DFT results

According to ωB97X-D3(BJ), the gas-phase abstraction Ir(MeCp)(cod) + H → Ir(cyclo[CH2CH2CHCHCH2CHCHCH])(MeCp) + H2 (cod: 1,5-cyclooctadiene) has a Hirshfeld charge on the Ir in the first product of 0.19 e, a H-H distance (new bond in the second product) of 0.76 Å and a H-H Mayer bond order (new bond in the second product) of 1.00.
At the ωB97X-D3(BJ) level, the gas-phase abstraction Ir(acac)(CO)2 + H → Ir(CH3C(O)CHC(CH2)O)(CO)2 + H2 (acac: acetylacetonate) shows a Hirshfeld charge on the Ir in the first product of 0.09 e, a H-H distance (new bond in the second product) of 0.76 Å and a H-H Mayer bond order (new bond in the second product) of 1.00.